DFT results

1. cubic Nb3Pt(100)/tetragonal MoSi2(001): r²SCAN+rVV10 work of separation per unit area 4.36 J m-2, minimum interfacial distance 2.42 Å, contact potential difference (CPD) -0.843 eV
2. hcp Tl(10-11)/layered antiperovskite Na4OI2(001): r²SCAN+rVV10 (remark: this method failed a lab check: work of separation) work of separation per unit area 0.272 J m-2
3. hexagonal Pt2B(0001)/trigonal SnSe2(0001): r²SCAN+rVV10 (remark: this method failed a lab check: work of separation) work of separation per unit area 1.62 J m-2
4. C49 ZrSi2(010)/orthorhombic CaZrO3(010): r²SCAN+rVV10 (remark: this method failed a lab check: work of separation) work of separation per unit area 1.77 J m-2
5. rhombohedral Cs2O(0001)/cubic GaAs(111)A, lattice match 2: r²SCAN+rVV10 work of separation per unit area 0.418 J m-2, minimum interfacial distance 3.99 Å, interfacial dipole energy -1.71 eV
6. cubic NaF(100)/cubic BaZrO3(100): r²SCAN+rVV10 work of separation per unit area 0.729 J m-2, minimum interfacial distance 2.23 Å, interfacial dipole energy -0.761 eV
7. orthorhombic Nb3B4(001)/hexagonal AlN(11-20), lattice match 2: r²SCAN+rVV10 (remark: this method failed a lab check: work of separation) work of separation per unit area 2.62 J m-2
8. rhombohedral Ga7Te10(01-12)/tetragonal CuGaS2(110): r²SCAN+rVV10 work of separation per unit area 0.601 J m-2, minimum interfacial distance 2.27 Å, interfacial dipole energy -0.182 eV
9. orthorhombic FeB(210)/cubic NaCl(100): r²SCAN+rVV10 (remark: this method failed a lab check: work of separation) work of separation per unit area 0.500 J m-2
10. bilayer GaSiTe3: r²SCAN+rVV10 (remark: this method failed a lab check: work of separation) separation energy per unit area 0.272 J m-2
11. I4/m Ti5Se4(110) on P4/nmm Ta2Se(001): r²SCAN+rVV10 work of separation per unit area 0.669 J m-2, minimum interfacial distance 2.70 Å, contact potential difference (CPD) -0.217 eV
12. hexagonal Ti2AlC(0001)/monoclinic HfSe3(001): r²SCAN+rVV10 (remark: this method failed a lab check: work of separation) work of separation per unit area 3.66 J m-2
13. Pm-3m SrTiO3(100) on Cmcm MgTi2O5(001): r²SCAN+rVV10 work of separation per unit area 1.12 J m-2, minimum interfacial distance 1.83 Å, interfacial dipole energy -3.09 eV
14. monoclinic SrNb2O6(101)/TiO2(101) (P4_2/mnm): r²SCAN+rVV10 work of separation per unit area 1.26 J m-2, minimum interfacial distance 1.81 Å, interfacial dipole energy -0.209 eV
15. R-3 ZnSnF6(01-12) on Cmc21 Ge2ON2(110): r²SCAN+rVV10 work of separation per unit area 1.15 J m-2, minimum interfacial distance 1.88 Å, interfacial dipole energy 1.62 eV
16. tetragonal Bi2O2Te(103)/anti-bixbyite Mg3P2(110): r²SCAN+rVV10 work of separation per unit area 1.32 J m-2, minimum interfacial distance 1.94 Å, interfacial dipole energy 0.130 eV
17. cubic BeS(110)/tetragonal BaTe2(100), lattice match 2: r²SCAN+rVV10 work of separation per unit area 0.331 J m-2, minimum interfacial distance 2.53 Å, interfacial dipole energy -0.282 eV
18. Pa-3 ZnSe2(110) on I-42d CuInSe2(101): r²SCAN+rVV10 work of separation per unit area 0.717 J m-2, minimum interfacial distance 2.34 Å, interfacial dipole energy 0.151 eV
19. fluorite-type NiSi2(111)/rhombohedral RbTmS2(0001): r²SCAN+rVV10 (remark: this method failed a lab check: work of separation) work of separation per unit area 0.399 J m-2
20. zinc-blende ZnTe(110)/defect chalcopyrite ZnIn2Te4(100): r²SCAN+rVV10 work of separation per unit area 0.114 J m-2, minimum interfacial distance 2.93 Å, interfacial dipole energy 0.240 eV
21. rock-salt LiF(100)/rhombohedral LiCoO2(0001), lattice match 2: r²SCAN+rVV10 work of separation per unit area 0.714 J m-2, minimum interfacial distance 1.80 Å, interfacial dipole energy 1.61 eV
22. cubic HfN(100)/rhombohedral CuInO2(01-12): r²SCAN+rVV10 (remark: this method failed a lab check: work of separation) work of separation per unit area 2.14 J m-2
23. hexagonal La(0001)/monoclinic Nb2Se3(10-1): r²SCAN+rVV10 work of separation per unit area 2.03 J m-2, minimum interfacial distance 2.84 Å, contact potential difference (CPD) -1.44 eV
24. K(110) on top of Sr-ended SrHfO3(101): r²SCAN+rVV10 (remark: this method failed a lab check: a work of adhesion's change between two substrates) interface separation energy 0.390 J m-2, work of adhesion (capped at twice the metal surface energy) 0.265 J m-2, contact angle 0 deg
25. cubic BN(111)B/orthorhombic Al4CO4(110): r²SCAN+rVV10 work of separation per unit area 2.06 J m-2, minimum interfacial distance 1.33 Å, interfacial dipole energy 0.0688 eV
26. cubic GaSb(110)/hexagonal BaAgSb(10-10): r²SCAN+rVV10 work of separation per unit area 0.463 J m-2, minimum interfacial distance 2.54 Å, interfacial dipole energy 0.629 eV
27. cubic ZrRh3(100)/hexagonal MoS2(0001), lattice match 2: r²SCAN+rVV10 (remark: this method failed a lab check: work of separation) work of separation per unit area 1.88 J m-2
28. monoclinic InTaO4(010)/monoclinic TaON(100): r²SCAN+rVV10 work of separation per unit area 1.86 J m-2, minimum interfacial distance 2.09 Å, interfacial dipole energy -1.46 eV
29. Fm-3m PrH2(111) on R-3m KNdTe2(10-14): r²SCAN+rVV10 (remark: this method failed a lab check: work of separation) work of separation per unit area 0.673 J m-2
30. tetragonal Sn(100)/orthorhombic Y3Ge5(011), lattice match 2: r²SCAN+rVV10 work of separation per unit area 1.19 J m-2, minimum interfacial distance 2.95 Å, contact potential difference (CPD) 1.20 eV
31. cubic Ba2MgWO6(110)/cubic Si(100), lattice match 4: r²SCAN+rVV10 work of separation per unit area 1.62 J m-2, minimum interfacial distance 1.71 Å, interfacial dipole energy -1.79 eV
32. cubic LiZn(110)/cubic Y2O3(110): r²SCAN+rVV10 (remark: this method failed a lab check: work of separation) work of separation per unit area 1.20 J m-2